Computed values

compound, system, method, remark, result
Mo(110) with one threefold-site O atom per two top-layer Mo atoms (2×1 periodicity), "C atom (bonded to H, N and 2 C; one of 2 alike) of intact adsorbed SiH3(NiPr2), adsorbate coverage of 0.89 per nm²", RPBE ΔSCF on r2SCAN+rVV10 geometries, "not checked against measurements; at best metastable, as a reacted form is lower; the hole is probably overscreened in this small cell", "core-level C 1s binding-energy shift (relative to C bonded to H, N and 2 C in gaseous SiH3(NiPr2), after adding the adsorbate-free surface's work function) -0.18 eV"
SiO2 on 4H-SiC(0001) and (000-1), C atom (bonded to 4 Si at 1.87 to 2.01 Å; 2.9 Å from the defect's centre; 1.5 Å into the 4H-SiC from the interface at the Si face (0001) of 4H-SiC) at a C vacancy (charge 0; 3.8 Å into the 4H-SiC from the interface at the Si face (0001) of 4H-SiC) in a stack, PBEsol ΔSCF on HSE06 geometries, atoms' shifts narrowly missed their lab check; one small model of the interface, "C 1s BE shift vs. the same atom without the defect 0.13 eV; C 1s ΔBE, initial-state part (with defect minus without, same atom) 0.34 eV; final-state contribution to the C 1s core-level shift relative to the same atom without the defect -0.21 eV"
hydroxylated α-Al2O3(0001) (15.3 bridging OH/nm²), "C atom (in C4H10AlO; bonded to H, O and 2 C) of the adsorbed product of the step O-H* + AlMe2(OiPr) → O-AlMe(OiPr)* + CH4, adsorbate coverage of 0.73 per nm²", PBEsol ΔSCF on r2SCAN+rVV10 geometries, not checked against measurements; the product may have lower forms, "chemical shift of the C 1s binding energy against C with H, O and 2 C neighbours in a free dimethylaluminium isopropoxide (DMAI) molecule -1.70 eV"
amorphous Si3N4 with areal densities of 4.3 × 10¹⁴ NH2/cm² and 4.3 × 10¹⁴ NH/cm², "C atom (in C7H6O; bonded to H and 2 C; one of 5 alike) of reacted benzaldehyde (inserted into a surface Si-N bond), adsorbate coverage of 0.86 per nm²", PBEsol ΔSCF on r2SCAN+rVV10 geometries, "not checked against measurements; one small patch, and a learned potential made the glass; the surface is metastable, as it has a lower form; other products may be lower", "core-level C 1s binding-energy shift (relative to C bonded to H and 2 C in gaseous benzaldehyde, a mean over 5 such atoms) -1.24 eV"
hydroxylated β-Ga2O3(010) at a terminal OH coverage of 5.8 nm⁻² and a bridging OH coverage of 5.8 nm⁻², "C atom (in C9H24HfN3; bonded to 3 H and N; one of 3 alike) of the adsorbed product of the step O-H* + Hf(NEtMe)4 → O-Hf(NEtMe)3* + HNEtMe, adsorbate coverage of 0.73 per nm²", r2SCAN ΔSCF on r2SCAN+rVV10 geometries, not checked against measurements; the product may have lower forms, "C 1s binding-energy shift relative to gas-phase Hf(NEtMe)4 (C bonded to 3 H and N), averaged over 4 atoms of this kind -1.01 eV; initial-state effect on the C 1s CLBE shift, referenced to C bonded to 3 H and N in Hf(NEtMe)4 vapor, mean over 4 such atoms -0.35 eV; C 1s core-level shift, final-state (screening) term, referenced to the average over 4 C bound to 3 H and N in gaseous TEMAH -0.66 eV"
clean (10-10)-oriented AlN surface, "C atom (in C4H10AlO; bonded to 3 H and C; one of 2 alike) of reacted AlMe2(OiPr) (split into C4H10AlO (on Al and N) and CH3 (on Al)), adsorbate coverage of 0.59 per nm²", PBEsol ΔSCF on r2SCAN+rVV10 geometries, not checked against measurements; other products may be lower, chemical shift of the C 1s binding energy against C with 3 H and one C as neighbours in the free AlMe2(OiPr) molecule -0.56 eV
clean (100)-oriented MgO surface, "C atom (bonded to 3 F and C; C-F 1.32 to 1.37 Å, C-C 1.54 Å) of intact adsorbed hexafluoroacetylacetone (enol), adsorbate coverage of 0.71 per nm²", r2SCAN ΔSCF on r2SCAN+rVV10 geometries, "not checked against measurements; at best metastable, as a reacted form is lower; a bond of the surface opens; less sure, as electrons probably drifted into a level that the hole pulls down", "C 1s CLS (reference: C in gas-phase Hhfac, bonded to 3 F and C, heavy-neighbour distances 1.32, 1.34, 1.35, 1.54 Å) -1.92 eV; final-state (screening) part of the C 1s shift (relative to C bonded to 3 F and C in gaseous Hhfac, 1.32, 1.34, 1.35 and 1.54 Å from its heavy neighbours) -1.06 eV"
amorphous HfO2 surface at a coverage of 6.7 F atoms per nm², "C atom (bonded to 3 H and Ga; C-Ga 1.94 Å) of intact adsorbed GaMe3, adsorbate coverage of 0.84 per nm²", HSE06 ΔSCF on r2SCAN+rVV10 geometries, "not checked against measurements; one small patch, and a learned potential made the glass; the surface is metastable, as it has a lower form", C 1s BE shift relative to C coordinated to 3 H and one Ga in trimethylgallium (TMG) vapor -0.81 eV